Crystal, Space group, Method, Remark, Highest zone-center phonon frequency [cm⁻¹]
Mn₂NiGaN, P4/mmm, LDA, without LO-TO splitting, 698
ordered EuS₀.₅Te₀.₅, P4/mmm, PBE, without LO-TO splitting, 152